[rev-vdW-DF2] S2Se2VZr (space group P-3m1, no. 164), +2% biaxial strain in the (0001) plane, other dimensions held: mean nearest-neighbor separation = 2.550 angstrom, shortest Zr–X distance (X in the first shell) = 2.558 angstrom, maximum first-shell bond length around zirconium = 2.558 angstrom
[r²SCAN+D3(BJ)] C12H8AuN5O3 (space group C2, no. 5), +1.5% biaxial strain in the (001) plane, other dimensions held: mean nearest-neighbor separation = 1.188 angstrom, shortest C–X distance (X in the first shell) = 1.081 angstrom, maximum first-shell bond length around carbon = 1.422 angstrom
[r2SCAN] iridium monosilicide (space group Pmmn, no. 59), on the lattice of NiSi: mean nearest-neighbor separation = 2.227 angstrom, average distance from the Ir site to its 10 nearest neighbors = 2.504 angstrom
[PBEsol] Mn4N (space group Pm-3m), +3% biaxial strain in the (110) plane, other dimensions held (remark: doubtful): mean nearest-neighbor separation = 2.025 angstrom, shortest Mn–X distance (X in the first shell) = 1.872 angstrom, maximum first-shell bond length around manganese = 2.687 angstrom
[PBEsol] CMn2RuZn (space group P4/mmm, no. 123), on the lattice of Mn2CoZnC: mean nearest-neighbor separation = 2.032 angstrom, average distance from the Ru site to its 2 nearest neighbors = 1.853 angstrom
[r2SCAN] CoRu2W (space group Pmm2, no. 25), on the lattice of NbRu2Co: mean nearest-neighbor separation = 2.639 angstrom, average distance from the W site to its 12 nearest neighbors = 2.681 angstrom
[PBEsol] Co8Pt (space group I4/mmm), +1% uniaxial strain along [110], other dimensions held: mean nearest-neighbor separation = 2.423 angstrom, shortest Pt–X distance (X in the first shell) = 2.547 angstrom, maximum first-shell bond length around platinum = 2.558 angstrom
[r2SCAN] A15 AuTa3 (space group Pm-3n, no. 223), +2.4% uniaxial strain along [110], other dimensions held: mean nearest-neighbor separation = 2.699 angstrom, shortest Ta–X distance (X in the first shell) = 2.608 angstrom, maximum first-shell bond length around tantalum = 3.269 angstrom
[r2SCAN] GaNb2Sn3 (space group Fdd2, no. 43), on the lattice of Nb2Sn3Pb: mean nearest-neighbor separation = 2.894 angstrom, average distance from the Ga site to its 15 nearest neighbors = 3.408 angstrom
[HSE06] Cu2O2Sr (space group I41/amd, no. 141), +2% biaxial strain in the (100) plane, other dimensions held: mean nearest-neighbor separation = 1.990 angstrom, shortest O–X distance (X in the first shell) = 1.856 angstrom, maximum first-shell bond length around oxygen = 1.862 angstrom
[r2SCAN] RuSi4Zr4 (space group C2/m, no. 12), +3.6% shear strain between [010] and [001]: mean nearest-neighbor separation = 2.532 angstrom, shortest Ru–X distance (X in the first shell) = 2.359 angstrom, maximum first-shell bond length around ruthenium = 2.419 angstrom
[HSE06] La3NbO7 (space group Cmcm, no. 63), +3.6% shear strain between [001] and [100]: mean nearest-neighbor separation = 2.148 angstrom, shortest O–X distance (X in the first shell) = 1.978 angstrom, maximum first-shell bond length around oxygen = 2.455 angstrom
[r2SCAN] ordered Ta0.5Nb0.5Sn2 (space group I422, no. 97), +4.5% biaxial strain in the (110) plane, other dimensions held: mean nearest-neighbor separation = 2.984 angstrom, shortest Sn–X distance (X in the first shell) = 2.969 angstrom, maximum first-shell bond length around tin = 3.777 angstrom
[r²SCAN+rVV10] PtS8Sn2Ti (space group Cm, no. 8), on the lattice of TiSn2PtSe8: mean nearest-neighbor separation = 2.490 angstrom, average distance from the S site to its 3 nearest neighbors = 2.544 angstrom
[r2SCAN] Se2SnZn, 2D sheet, +3.6% biaxial strain in its plane: mean nearest-neighbor separation = 2.598 angstrom, geometric thickness (center to center of the outermost atoms) = 4.696 angstrom, shortest Se–X distance (X in the first shell) = 2.429 angstrom, maximum first-shell bond length around selenium = 2.768 angstrom
[r2SCAN] B4RuU (space group Cmmm, no. 65), +3% uniaxial strain along [001], other dimensions held: mean nearest-neighbor separation = 1.987 angstrom, shortest U–X distance (X in the first shell) = 2.659 angstrom, maximum first-shell bond length around uranium = 3.129 angstrom
[HSE06] zinc-blende magnesium selenide, +2.25% shear strain between [001] and [110]: mean nearest-neighbor separation = 2.571 angstrom, shortest Mg–X distance (X in the first shell) = 2.571 angstrom, maximum first-shell bond length around magnesium = 2.585 angstrom
[PBEsol] AgBr2Cl2LiTl2 (space group Pmm2, no. 25), on the lattice of Cs2LiAgBr2Cl2: mean nearest-neighbor separation = 2.752 angstrom, average distance from the Tl site to its 14 nearest neighbors = 3.909 angstrom
[r²SCAN+rVV10] S6SnTiZr (space group P-31c, no. 163), on the lattice of TiSnPtS6: mean nearest-neighbor separation = 2.462 angstrom, average distance from the Zr site to its 6 nearest neighbors = 2.552 angstrom
[r2SCAN] PdTi5 (space group P4/mmm, no. 123), +1.6% uniaxial strain along [001], other dimensions held: mean nearest-neighbor separation = 2.835 angstrom, shortest Pd–X distance (X in the first shell) = 2.789 angstrom, maximum first-shell bond length around palladium = 2.919 angstrom
[r²SCAN+rVV10] NbS8Se2Sn4 (space group P3m1, no. 156), +4.5% shear strain between [11-20] and [0001]: mean nearest-neighbor separation = 2.564 angstrom, shortest Se–X distance (X in the first shell) = 2.638 angstrom, maximum first-shell bond length around selenium = 2.667 angstrom
[HSE06+D3] In2MgO6Sn (space group P-3m1, no. 164), on the lattice of MgGa2SnO6: mean nearest-neighbor separation = 2.013 angstrom, average distance from the In site to its 4 nearest neighbors = 1.999 angstrom
[r2SCAN] CuFe2IO6 (space group R3, no. 146), on the lattice of CuNi2IO6: mean nearest-neighbor separation = 1.957 angstrom, average distance from the Fe site to its 6 nearest neighbors = 2.028 angstrom
[r2SCAN] Sc3Si2Sn3 (space group P-62m, no. 189), +1.8% shear strain between [1-100] and [11-20]: mean nearest-neighbor separation = 2.770 angstrom, shortest Sc–X distance (X in the first shell) = 2.886 angstrom, maximum first-shell bond length around scandium = 3.182 angstrom